compound	symmetry	theory	result
YMg2Al9 intermetallic	R-3m, #166	r2SCAN meta-GGA	reflectance trough wavelength 610 nm; R_min at the reflectivity dip 74 %
SnBi intermetallic	P4/nmm, #129	r2SCAN+rVV10	DOS at the Fermi level 0.37 per eV per atom